At the PBE level, orthorhombic KCrI3 (Pnma, orthorhombic) shows a net moment of 0.80 μB/atom.
At the PBE level, monoclinic Cu5Sn2S7 (C2, monoclinic) shows a net moment of 0.00 μB/atom.